Relaxed structures from a DFT study of an adlayer of dmap on Al-terminated NiAl(100)

They can include metastable forms and reference structures, such as a clean host or a free molecule. Learned potentials proposed many of the starting structures, and made any amorphous part.

A slab (Al72C45H108N9Ni54O9), relaxed in rev-vdW-DF2 with the first 72 atoms held:
297
Lattice="12.2214 0 0 0 12.2214 0 0 0 30" pbc="T T F"
Al 2.037 0 6
Al 6.111 0 6
Al 10.184 0 6
Al 0 2.037 6
Al 4.074 2.037 6
Al 8.148 2.037 6
Al 2.037 4.074 6
Al 6.111 4.074 6
Al 10.184 4.074 6
Al 0 6.111 6
Al 4.074 6.111 6
Al 8.148 6.111 6
Al 2.037 8.148 6
Al 6.111 8.148 6
Al 10.184 8.148 6
Al 0 10.184 6
Al 4.074 10.184 6
Al 8.148 10.184 6
Ni 0 0 7.44
Ni 4.074 0 7.44
Ni 8.148 0 7.44
Ni 2.037 2.037 7.44
Ni 6.111 2.037 7.44
Ni 10.184 2.037 7.44
Ni 0 4.074 7.44
Ni 4.074 4.074 7.44
Ni 8.148 4.074 7.44
Ni 2.037 6.111 7.44
Ni 6.111 6.111 7.44
Ni 10.184 6.111 7.44
Ni 0 8.148 7.44
Ni 4.074 8.148 7.44
Ni 8.148 8.148 7.44
Ni 2.037 10.184 7.44
Ni 6.111 10.184 7.44
Ni 10.184 10.184 7.44
Al 2.037 0 8.881
Al 6.111 0 8.881
Al 10.184 0 8.881
Al 0 2.037 8.881
Al 4.074 2.037 8.881
Al 8.148 2.037 8.881
Al 2.037 4.074 8.881
Al 6.111 4.074 8.881
Al 10.184 4.074 8.881
Al 0 6.111 8.881
Al 4.074 6.111 8.881
Al 8.148 6.111 8.881
Al 2.037 8.148 8.881
Al 6.111 8.148 8.881
Al 10.184 8.148 8.881
Al 0 10.184 8.881
Al 4.074 10.184 8.881
Al 8.148 10.184 8.881
Ni 0 0 10.321
Ni 4.074 0 10.321
Ni 8.148 0 10.321
Ni 2.037 2.037 10.321
Ni 6.111 2.037 10.321
Ni 10.184 2.037 10.321
Ni 0 4.074 10.321
Ni 4.074 4.074 10.321
Ni 8.148 4.074 10.321
Ni 2.037 6.111 10.321
Ni 6.111 6.111 10.321
Ni 10.184 6.111 10.321
Ni 0 8.148 10.321
Ni 4.074 8.148 10.321
Ni 8.148 8.148 10.321
Ni 2.037 10.184 10.321
Ni 6.111 10.184 10.321
Ni 10.184 10.184 10.321
Al 4.063 2.023 11.73
Al 8.13 2.034 11.726
Al 12.21 2.026 11.725
Al 10.181 4.065 11.748
Al 0.011 6.109 11.704
Al 4.086 6.111 11.713
Al 8.151 6.112 11.711
Al 10.204 8.165 11.746
Al 0.007 10.194 11.732
Al 4.079 10.192 11.737
Al 8.143 10.194 11.73
Al 10.161 0.003 11.765
Al 2.039 4.057 11.754
Al 6.113 4.063 11.761
Al 2.068 8.162 11.755
Al 6.133 8.165 11.76
Al 2.018 12.209 11.776
Al 6.082 12.216 11.78
Ni 2.002 1.992 13.238
Ni 10.156 2.035 13.23
Ni 4.085 4.061 13.226
Ni 8.144 4.085 13.241
Ni 12.215 4.062 13.229
Ni 2.058 6.11 13.2
Ni 6.135 6.127 13.218
Ni 10.201 6.114 13.183
Ni 0.073 8.128 13.213
Ni 4.153 8.13 13.242
Ni 8.193 8.132 13.228
Ni 10.192 10.22 13.223
Ni 8.068 0.013 13.265
Ni 12.153 0.009 13.29
Ni 6.082 2.017 13.268
Ni 2.054 10.206 13.258
Ni 6.114 10.204 13.27
Ni 4.014 12.214 13.311
Al 0.023 6.091 14.431
Al 4.089 6.082 14.444
Al 4.04 2.035 14.466
Al 12.181 2.045 14.48
Al 8.117 2.054 14.471
Al 8.177 6.111 14.461
Al 0.012 10.164 14.462
Al 4.083 10.161 14.478
Al 8.167 10.173 14.457
Al 2.029 4.045 14.622
Al 10.176 4.086 14.629
Al 2.116 8.159 14.632
Al 10.257 8.162 14.577
Al 10.086 0.01 14.69
Al 6.124 4.091 14.669
Al 6.191 8.162 14.688
Al 1.931 12.189 14.762
Al 6.062 12.199 14.781
H 0.726 6.725 16.195
H 4.72 6.716 16.216
H 3.061 1.622 16.292
H 4.556 2.817 16.263
H 8.736 6.932 16.317
O 10.308 7.98 16.33
O 9.732 0.266 16.432
O 2.013 3.992 16.413
O 10.119 4.196 16.41
H 3.14 5.628 16.373
H 11.318 5.756 16.419
O 2.167 8.017 16.404
O 1.628 0.122 16.533
H 10.897 1.764 16.506
H 0.334 2.644 16.46
H 8.446 2.807 16.544
O 6.026 4.173 16.466
H 7.322 5.682 16.476
O 6.181 7.967 16.455
H 10.869 10.165 16.484
O 5.869 0.045 16.559
H 6.924 1.75 16.643
H 3.864 10.965 16.629
C 3.73 2.327 16.826
C 3.86 6.34 16.819
C 12.074 6.451 16.828
H 7.312 10.033 16.767
C 7.96 6.451 16.948
C 11.627 2.4 17.026
H 2.486 9.889 17.124
C 7.583 2.465 17.154
C 11.353 7.713 17.239
H 12.087 8.54 17.219
H 11.543 0.002 17.396
C 2.861 3.427 17.407
C 10.973 3.695 17.43
C 3.091 7.524 17.362
H 9.389 10.093 17.437
C 10.418 10.473 17.44
C 3.137 10.715 17.431
H 7.724 0.045 17.464
C 7.057 7.54 17.49
C 10.483 11.951 17.53
H 4.271 1.715 17.552
C 6.792 3.679 17.566
H 11.801 4.394 17.581
H 4.401 5.782 17.588
H 3.815 8.326 17.581
H 0.365 5.954 17.655
H 8.577 5.957 17.709
C 6.844 10.39 17.703
C 2.325 11.948 17.715
C 6.716 11.87 17.65
H 3.536 4.207 17.781
H 7.713 8.37 17.785
H 5.876 9.879 17.775
H 12.005 1.84 17.884
H 7.527 4.442 17.851
H 3.024 0.522 18.005
H 8.038 1.948 18.003
H 10.993 10.016 18.237
H 3.756 10.423 18.279
H 1.656 1.947 18.403
H 7.483 10.103 18.546
C 2.013 2.958 18.591
H 1.127 3.606 18.605
H 2.158 6.038 18.622
H 5.212 7.412 18.582
H 1.358 7.595 18.607
C 10.713 7.605 18.641
H 9.904 8.35 18.61
H 0.63 11.007 18.647
H 5.191 2.69 18.713
H 6.224 5.992 18.738
H 10.227 6.62 18.724
C 2.34 7.123 18.657
C 6.242 7.092 18.742
H 9.41 2.936 18.765
C 5.891 3.521 18.805
C 10.192 3.699 18.75
H 5.276 4.44 18.845
H 9.681 4.686 18.758
H 5.074 0.192 18.895
C 10.018 0.299 18.888
H 8.917 0.399 18.894
H 0.727 0.501 18.949
H 0.673 9.169 18.873
C 1.343 11.8 18.895
C 6.17 0.218 18.985
H 10.442 1.301 19.004
H 6.457 1.269 19.058
H 0.314 4.926 19.356
H 4.377 8.942 19.378
H 8.619 8.011 19.602
H 8.169 4.737 19.742
H 9.645 9.821 19.721
H 3.737 4.832 19.758
N 11.608 7.765 19.786
C 0.112 9.017 19.8
H 2.737 9.538 19.8
N 2.696 2.963 19.888
N 11.021 3.545 19.946
N 3.028 7.418 19.921
N 6.626 7.646 20.047
C 3.508 8.785 20.026
H 5.869 9.892 19.981
H 11.689 9.891 19.957
H 4.083 11.316 19.958
H 3.53 0.785 20.057
N 6.613 3.332 20.068
C 11.803 4.753 20.145
N 10.455 11.747 20.065
H 11.137 5.615 20.164
N 2.004 11.494 20.162
N 6.688 11.828 20.214
C 2.961 4.319 20.335
H 2.05 4.916 20.28
H 8.477 11.024 20.287
C 7.367 4.511 20.447
C 8.003 7.666 20.427
C 9.515 10.676 20.387
C 3.342 11.978 20.409
H 6.704 5.375 20.52
H 1.423 1.425 20.563
H 0.832 8.99 20.619
H 8.389 6.683 20.771
C 6.183 10.589 20.754
C 1.873 2.345 20.93
H 4.934 2.356 20.926
H 1.344 6.566 20.91
H 4.85 6.878 20.883
H 11.343 1.163 21.029
H 7.452 1.404 20.978
H 9.37 2.75 21.005
H 0.109 4.71 21.108
C 2.277 7.088 21.142
C 11.007 7.625 21.118
H 3.849 8.963 21.052
H 0.208 11.103 21.146
C 10.597 0.386 21.232
C 5.682 3.117 21.179
C 10.218 3.423 21.163
H 10.291 6.801 21.166
C 5.807 7.306 21.206
C 7.022 0.46 21.33
H 1.056 3.002 21.277
H 8.143 8.367 21.267
H 6.998 10.095 21.314
H 5.165 4.055 21.441
H 3.273 4.302 21.386
H 7.811 4.353 21.438
H 9.7 10.33 21.414
C 1.245 11.325 21.381
H 9.649 0.866 21.526
H 9.826 4.406 21.49
H 10.486 8.537 21.452
H 5.364 10.74 21.486
H 3.53 11.966 21.494
H 2.002 7.997 21.704
H 2.507 2.107 21.801
H 2.881 6.47 21.83
H 11.807 7.422 21.849
H 5.612 8.209 21.812
H 6.312 6.591 21.884
H 6.144 0.67 21.976
H 10.843 3.033 21.982
H 1.66 10.486 21.975
H 1.264 12.217 22.038
H 7.755 12.159 21.97
H 6.244 2.806 22.07
H 10.933 12.012 22.095

A slab (Al72C45H108N9Ni54O9), relaxed in rev-vdW-DF2 with the first 72 atoms held:
297
Lattice="12.2214 0 0 0 12.2214 0 0 0 30" pbc="T T F"
Al 2.037 0 6
Al 6.111 0 6
Al 10.184 0 6
Al 0 2.037 6
Al 4.074 2.037 6
Al 8.148 2.037 6
Al 2.037 4.074 6
Al 6.111 4.074 6
Al 10.184 4.074 6
Al 0 6.111 6
Al 4.074 6.111 6
Al 8.148 6.111 6
Al 2.037 8.148 6
Al 6.111 8.148 6
Al 10.184 8.148 6
Al 0 10.184 6
Al 4.074 10.184 6
Al 8.148 10.184 6
Ni 0 0 7.44
Ni 4.074 0 7.44
Ni 8.148 0 7.44
Ni 2.037 2.037 7.44
Ni 6.111 2.037 7.44
Ni 10.184 2.037 7.44
Ni 0 4.074 7.44
Ni 4.074 4.074 7.44
Ni 8.148 4.074 7.44
Ni 2.037 6.111 7.44
Ni 6.111 6.111 7.44
Ni 10.184 6.111 7.44
Ni 0 8.148 7.44
Ni 4.074 8.148 7.44
Ni 8.148 8.148 7.44
Ni 2.037 10.184 7.44
Ni 6.111 10.184 7.44
Ni 10.184 10.184 7.44
Al 2.037 0 8.881
Al 6.111 0 8.881
Al 10.184 0 8.881
Al 0 2.037 8.881
Al 4.074 2.037 8.881
Al 8.148 2.037 8.881
Al 2.037 4.074 8.881
Al 6.111 4.074 8.881
Al 10.184 4.074 8.881
Al 0 6.111 8.881
Al 4.074 6.111 8.881
Al 8.148 6.111 8.881
Al 2.037 8.148 8.881
Al 6.111 8.148 8.881
Al 10.184 8.148 8.881
Al 0 10.184 8.881
Al 4.074 10.184 8.881
Al 8.148 10.184 8.881
Ni 0 0 10.321
Ni 4.074 0 10.321
Ni 8.148 0 10.321
Ni 2.037 2.037 10.321
Ni 6.111 2.037 10.321
Ni 10.184 2.037 10.321
Ni 0 4.074 10.321
Ni 4.074 4.074 10.321
Ni 8.148 4.074 10.321
Ni 2.037 6.111 10.321
Ni 6.111 6.111 10.321
Ni 10.184 6.111 10.321
Ni 0 8.148 10.321
Ni 4.074 8.148 10.321
Ni 8.148 8.148 10.321
Ni 2.037 10.184 10.321
Ni 6.111 10.184 10.321
Ni 10.184 10.184 10.321
Al -0.001 2.033 11.718
Al 4.078 2.021 11.72
Al 8.145 2.037 11.721
Al 0.005 6.113 11.707
Al 4.083 6.106 11.717
Al 8.15 6.115 11.72
Al 4.067 10.179 11.732
Al 8.139 10.185 11.721
Al 12.216 10.196 11.727
Al 10.18 0.011 11.762
Al 2.058 4.065 11.751
Al 6.13 4.065 11.757
Al 10.193 4.085 11.754
Al 6.102 8.135 11.762
Al 2.042 8.156 11.759
Al 10.178 8.172 11.759
Al 2.025 12.203 11.766
Al 6.094 12.207 11.774
Ni 2.028 1.989 13.209
Ni 10.185 2.058 13.222
Ni 4.142 4.038 13.224
Ni 0.045 4.053 13.226
Ni 2.054 6.112 13.219
Ni 6.139 6.091 13.237
Ni 10.188 6.161 13.219
Ni 0.005 8.154 13.221
Ni 6.103 10.134 13.238
Ni 10.165 10.249 13.243
Ni 8.126 12.219 13.243
Ni 12.193 0.02 13.285
Ni 6.118 2.027 13.251
Ni 8.165 4.079 13.252
Ni 4.07 8.124 13.261
Ni 8.111 8.141 13.263
Ni 2.025 10.196 13.262
Ni 4.023 12.198 13.279
Al 4.078 2.004 14.448
Al 0.012 6.098 14.414
Al 4.088 6.066 14.438
Al 8.148 2.034 14.459
Al 12.215 2.048 14.476
Al 8.176 6.117 14.469
Al 4.07 10.164 14.472
Al 8.127 10.17 14.454
Al 12.199 10.19 14.455
Al 2.108 4.048 14.594
Al 10.217 4.112 14.608
Al 2.033 8.143 14.642
Al 10.201 8.197 14.628
Al 10.139 0.052 14.719
Al 6.161 4.082 14.711
Al 6.055 8.075 14.725
Al 6.091 12.173 14.672
Al 1.975 12.2 14.761
H 4.78 2.656 16.196
H 3.286 1.462 16.303
H 0.583 2.642 16.295
O 2.175 3.738 16.331
H 8.592 10.859 16.291
H 8.59 2.853 16.419
O 10.227 4.112 16.387
H 0.224 6.715 16.374
O 1.892 8.178 16.397
O 10.147 8.351 16.401
H 7.126 9.652 16.37
O 9.854 0.293 16.495
H 11.117 1.783 16.478
O 6.121 4.071 16.518
H 7.319 5.756 16.517
H 8.541 7.179 16.506
O 5.887 7.929 16.506
O 6.025 12.021 16.452
O 1.792 0.178 16.55
H 7.184 1.64 16.645
H 3.885 6.068 16.617
H 4.107 10.925 16.737
C 3.959 2.196 16.788
H 10.803 5.978 16.797
H 10.675 10.177 16.756
H 0.022 11.107 16.751
C 11.89 2.442 16.904
H 2.542 9.995 16.863
C 7.775 10.385 16.882
H 2.162 5.716 16.997
C 7.809 2.435 17.087
C 7.808 6.579 17.074
C 11.619 6.632 17.12
H 12.094 4.494 17.212
C 3.099 3.327 17.322
C 11.274 3.765 17.282
C 3.042 6.278 17.319
C 11.331 10.847 17.32
C 2.75 7.734 17.441
C 11.096 7.997 17.403
H 3.701 8.293 17.403
H 11.952 8.685 17.386
C 3.232 10.677 17.372
C 6.901 11.493 17.438
H 4.531 1.626 17.526
H 3.779 4.159 17.549
C 6.919 3.551 17.585
C 6.695 7.479 17.59
H 8.323 9.816 17.641
H 0.135 1.933 17.749
C 2.495 11.94 17.71
C 10.569 12.082 17.663
H 7.561 0.079 17.775
H 8.397 1.975 17.892
H 7.566 4.363 17.948
H 8.39 6.101 17.873
H 3.236 0.474 17.996
H 11.278 0.636 17.957
H 12.115 6.215 17.99
H 7.153 8.361 18.07
H 11.655 10.328 18.219
H 3.382 5.893 18.281
H 3.633 10.186 18.259
H 1.964 1.925 18.503
H 1.376 3.564 18.51
H 5.804 9.955 18.507
C 2.288 2.964 18.579
H 5.911 5.693 18.578
H 4.824 7.095 18.58
H 5.049 3.373 18.653
C 10.659 3.838 18.697
H 10.031 4.761 18.684
C 5.865 6.793 18.698
H 1.696 9.073 18.67
C 6.115 10.997 18.668
H 5.205 11.617 18.71
H 6.063 1.952 18.781
H 9.977 2.982 18.812
C 6.08 3.058 18.8
H 9.692 7.197 18.776
H 1.118 7.406 18.804
C 2.022 8.021 18.763
C 10.377 8.051 18.774
H 9.753 8.972 18.78
H 0.953 10.916 18.831
H 0.848 0.447 18.895
H 9.033 11.041 18.853
C 1.56 11.817 18.936
C 9.679 11.918 18.904
H 9.019 0.581 18.956
H 0.895 5.088 19.05
H 4.491 8.949 19.561
H 8.443 4.169 19.672
H 4.331 4.703 19.682
H 3.844 0.834 19.823
H 7.377 0.907 19.752
N 11.579 3.842 19.833
H 8.204 7.91 19.797
H 11.35 1.496 19.942
N 2.941 3.112 19.879
C 0.184 5.034 19.879
H 11.813 5.96 19.878
N 6.887 11.082 19.916
H 2.668 5.244 19.974
N 6.25 7.215 20.046
N 2.79 7.782 19.985
N 11.198 7.94 19.98
H 11.422 10.057 20.014
N 6.478 3.582 20.117
H 8.092 6.152 20.147
H 0.718 9.166 20.075
N 10.451 11.807 20.147
C 3.397 4.457 20.197
N 2.234 11.727 20.225
C 7.648 7.147 20.35
C 3.679 8.889 20.292
H 3.119 9.84 20.306
C 6.871 0.212 20.429
C 7.879 3.619 20.427
C 11.9 9.148 20.388
C 3.55 0.015 20.495
H 8.325 2.607 20.535
H 4.309 11.445 20.452
H 5.846 0.578 20.584
H 6.323 9.167 20.588
C 10.812 0.878 20.672
H 1.622 1.683 20.679
H 0.768 5.009 20.805
H 9.321 10.156 20.827
H 4.817 2.575 20.94
H 9.916 6.527 20.872
H 4.442 6.559 20.853
H 1.099 6.956 20.947
H 9.889 1.403 20.986
C 2.124 2.607 20.979
C 6.509 10.169 20.991
C 10.901 3.822 21.133
C 5.498 6.593 21.122
C 10.506 7.405 21.145
H 0.413 11.269 21.126
H 10.117 3.076 21.171
C 2.042 7.443 21.197
C 9.77 11.078 21.212
C 5.77 3.007 21.262
H 1.353 3.315 21.317
H 3.61 4.505 21.273
H 5.853 5.571 21.335
H 4.14 8.73 21.273
H 7.382 0.264 21.4
H 8.018 4.14 21.389
H 10.445 4.795 21.386
H 7.785 7.359 21.42
C 1.448 11.47 21.406
H 3.588 0.427 21.518
H 11.911 9.207 21.484
H 11.449 0.781 21.564
H 9.836 8.137 21.637
H 5.613 10.501 21.555
H 7.333 10.115 21.722
H 8.98 11.678 21.695
H 6.366 2.23 21.772
H 2.772 2.395 21.847
H 2.638 6.762 21.831
H 1.808 8.33 21.816
H 11.638 3.59 21.92
H 11.252 7.089 21.894
H 5.572 3.789 22.017
H 5.617 7.201 22.038
H 1.833 10.602 21.981
H 10.499 10.821 21.997
H 1.45 0.114 22.103

A slab (Al72C45H108N9Ni54O9), relaxed in rev-vdW-DF2 with the first 72 atoms held:
297
Lattice="12.2214 0 0 0 12.2214 0 0 0 30" pbc="T T F"
Al 2.037 0 6
Al 6.111 0 6
Al 10.184 0 6
Al 0 2.037 6
Al 4.074 2.037 6
Al 8.148 2.037 6
Al 2.037 4.074 6
Al 6.111 4.074 6
Al 10.184 4.074 6
Al 0 6.111 6
Al 4.074 6.111 6
Al 8.148 6.111 6
Al 2.037 8.148 6
Al 6.111 8.148 6
Al 10.184 8.148 6
Al 0 10.184 6
Al 4.074 10.184 6
Al 8.148 10.184 6
Ni 0 0 7.44
Ni 4.074 0 7.44
Ni 8.148 0 7.44
Ni 2.037 2.037 7.44
Ni 6.111 2.037 7.44
Ni 10.184 2.037 7.44
Ni 0 4.074 7.44
Ni 4.074 4.074 7.44
Ni 8.148 4.074 7.44
Ni 2.037 6.111 7.44
Ni 6.111 6.111 7.44
Ni 10.184 6.111 7.44
Ni 0 8.148 7.44
Ni 4.074 8.148 7.44
Ni 8.148 8.148 7.44
Ni 2.037 10.184 7.44
Ni 6.111 10.184 7.44
Ni 10.184 10.184 7.44
Al 2.037 0 8.881
Al 6.111 0 8.881
Al 10.184 0 8.881
Al 0 2.037 8.881
Al 4.074 2.037 8.881
Al 8.148 2.037 8.881
Al 2.037 4.074 8.881
Al 6.111 4.074 8.881
Al 10.184 4.074 8.881
Al 0 6.111 8.881
Al 4.074 6.111 8.881
Al 8.148 6.111 8.881
Al 2.037 8.148 8.881
Al 6.111 8.148 8.881
Al 10.184 8.148 8.881
Al 0 10.184 8.881
Al 4.074 10.184 8.881
Al 8.148 10.184 8.881
Ni 0 0 10.321
Ni 4.074 0 10.321
Ni 8.148 0 10.321
Ni 2.037 2.037 10.321
Ni 6.111 2.037 10.321
Ni 10.184 2.037 10.321
Ni 0 4.074 10.321
Ni 4.074 4.074 10.321
Ni 8.148 4.074 10.321
Ni 2.037 6.111 10.321
Ni 6.111 6.111 10.321
Ni 10.184 6.111 10.321
Ni 0 8.148 10.321
Ni 4.074 8.148 10.321
Ni 8.148 8.148 10.321
Ni 2.037 10.184 10.321
Ni 6.111 10.184 10.321
Ni 10.184 10.184 10.321
Al 4.071 2.035 11.697
Al 1.998 4.069 11.746
Al 6.076 4.074 11.713
Al 10.172 4.091 11.736
Al 10.197 8.203 11.722
Al 2.053 12.196 11.729
Al 6.141 12.187 11.739
Al 10.192 0.026 11.794
Al 8.15 1.992 11.752
Al 12.175 2.054 11.781
Al 0.025 6.097 11.766
Al 4.051 6.139 11.764
Al 8.128 6.112 11.752
Al 2.056 8.149 11.753
Al 6.121 8.137 11.753
Al 0.003 10.167 11.787
Al 4.107 10.156 11.778
Al 8.182 10.224 11.82
Ni 8.085 4.008 13.139
Ni 10.212 6.18 13.109
Ni 1.98 1.936 13.19
Ni 6.177 1.967 13.188
Ni 4.002 4.189 13.206
Ni 0.076 12.196 13.191
Ni 4.07 12.174 13.216
Ni 10.07 2.143 13.285
Ni 2.009 6.083 13.335
Ni 5.999 6.067 13.3
Ni 0.069 8.083 13.259
Ni 4.106 8.133 13.32
Ni 8.196 8.194 13.256
Ni 6.166 10.121 13.292
Ni 2.124 10.212 13.291
Ni 12.09 4.145 13.377
Ni 10.203 10.347 13.421
Ni 8.252 0.041 13.454
Al 4.071 2.076 14.32
Al 6.067 4.012 14.413
Al 10.243 8.189 14.429
Al 1.986 3.97 14.464
Al 10.027 4.215 14.536
Al 8.087 6.131 14.489
Al 6.155 8.093 14.522
Al 2.07 8.153 14.508
Al 6.116 12.179 14.451
Al 12.203 2.059 14.599
Al 0.089 10.171 14.643
Al 2.098 0.03 14.688
Al 10.335 0.174 14.661
Al 4.006 6.071 14.786
Al 12.216 6.117 14.827
Al 4.162 10.182 14.755
Al 8.163 10.166 14.828
Al 7.996 2.029 14.885
O 9.123 5.351 15.801
O 11.328 1.2 16.025
H 4.634 1.843 16.142
O 2.111 0.366 16.42
H 2.62 8.867 16.39
O 0.164 10.136 16.395
O 4.082 10.27 16.537
O 7.54 2.125 16.64
H 5.48 3.782 16.566
O 3.825 5.97 16.561
O 12.088 6.109 16.632
H 1.041 7.843 16.556
H 9.309 7.771 16.648
O 7.863 9.861 16.567
H 4.599 0.134 16.73
H 6.327 8.503 16.676
H 9.827 2.893 16.782
H 2.143 4.413 16.757
H 4.624 7.806 16.788
H 10.517 9.102 16.759
H 9.492 0.024 16.93
C 4.316 1.168 16.969
H 0.541 3.63 16.956
H 7.837 4.301 17.047
C 1.771 8.528 17.022
H 10.645 10.889 16.995
H 10.871 4.319 17.099
C 8.824 4.79 17.093
H 2.454 2.234 17.227
H 7.478 11.767 17.184
H 0.269 0.038 17.297
C 11.532 0.566 17.334
C 2.842 1.202 17.299
C 5.402 8.398 17.281
C 9.721 8.56 17.295
H 3.922 3.515 17.403
C 9.926 3.822 17.355
C 1.276 4.289 17.433
C 10.378 11.844 17.442
C 4.885 4.029 17.466
C 1.003 9.757 17.467
C 4.666 5.495 17.614
H 5.641 6.01 17.561
C 4.837 9.75 17.627
C 0.688 5.654 17.713
C 8.621 9.501 17.72
H 1.694 10.591 17.677
H 4.939 1.562 17.767
H 1.543 6.332 17.812
H 8.174 6.682 17.818
H 2.259 7.965 17.818
H 5.65 10.464 17.832
H 9.005 1.437 17.922
C 7.919 1.547 17.898
C 7.297 0.188 18.053
H 12.165 2.428 18.14
C 8.887 5.891 18.12
H 9.899 6.291 18.069
H 9.087 10.403 18.103
H 6.217 0.275 18.176
H 5.702 7.859 18.185
H 10.192 8.081 18.153
H 5.455 3.63 18.304
C 11.522 1.6 18.444
H 9.946 3.59 18.42
H 1.656 3.814 18.351
H 10.503 1.979 18.548
H 11.916 8.444 18.51
H 10.091 11.716 18.485
C 2.635 0.685 18.735
C 0.108 9.444 18.686
H 11.477 10.147 18.657
H 2.934 5.412 18.841
H 7.458 8 18.846
H 3.195 11.959 18.771
H 1.571 0.476 18.852
H 6.724 4.818 18.873
H 3.444 8.635 18.872
C 7.772 9.041 18.94
C 3.967 9.592 18.909
H 3.192 10.361 18.86
H 7.705 11.912 18.939
H 8.068 3.408 18.965
C 3.943 5.819 18.959
H 3.846 6.911 18.994
H 6.859 9.647 18.959
C 7.615 2.435 19.131
H 11.426 4.88 19.107
C 12.148 5.704 19.069
H 11.568 6.647 19.067
H 6.535 2.579 19.236
H 5.018 0.926 19.53
N 8.614 5.416 19.457
H 4.782 2.688 19.583
H 1.748 7.365 19.61
C 7.196 5.385 19.671
H 6.743 6.388 19.654
H 5.889 11.247 19.742
N 11.962 1.217 19.793
N 3.018 1.554 19.855
H 9.227 11.066 19.911
C 4.451 1.735 19.999
N 0.674 9.411 20.032
H 0.697 11.538 20.045
H 0.835 2.995 20.124
N 4.481 5.335 20.245
N 0.801 5.58 20.242
N 8.475 9.13 20.236
N 4.691 9.584 20.189
H 11.02 11.604 20.177
H 11.289 3.136 20.321
H 3.12 3.707 20.321
H 2.266 10.782 20.253
N 8.187 1.935 20.403
H 9.472 7.153 20.391
C 10.997 0.414 20.532
H 9.965 0.805 20.453
C 12.157 2.479 20.486
C 9.356 6.066 20.531
C 1.641 6.74 20.495
C 1.208 10.68 20.487
C 5.243 10.87 20.538
H 9.465 3.595 20.591
H 6.955 4.892 20.618
H 10.343 5.621 20.624
H 11.441 8.004 20.644
H 5.288 7.236 20.706
C 8.722 10.487 20.679
H 4.45 11.607 20.739
H 6.682 0.51 20.755
H 2.623 6.431 20.839
C 11.844 8.978 20.947
H 7.793 11.009 20.949
C 3.701 4.356 20.984
H 10.996 9.681 20.977
H 1.457 0.818 21.07
H 4.72 1.747 21.06
H 7.393 7.499 21.055
H 3.175 8.397 21.077
C 2.487 1.15 21.163
C 8.856 2.94 21.214
C 4.949 6.322 21.203
C 7.286 1.235 21.294
H 1.218 7.376 21.282
C 7.732 8.497 21.326
C 3.887 9.177 21.346
H 11.664 4.468 21.468
C 0.197 5.249 21.533
H 8.837 5.889 21.484
H 5.835 10.78 21.461
H 3.071 0.338 21.64
H 11.299 0.379 21.592
H 0.032 2.317 21.568
H 4.38 3.74 21.597
H 6.844 9.081 21.631
H 9.358 10.479 21.578
H 1.119 10.748 21.582
H 3.001 4.832 21.702
H 6.605 1.936 21.83
H 2.522 2.015 21.845
H 8.135 3.577 21.775
H 5.779 5.918 21.81
H 3.32 10.018 21.782
H 4.157 6.591 21.929
H 9.494 2.44 21.962
H 11.951 6.13 22.023
H 0.027 8.884 21.967
H 7.871 0.706 22.066
H 4.558 8.803 22.137
H 0.993 4.896 22.21
H 8.397 8.407 22.203
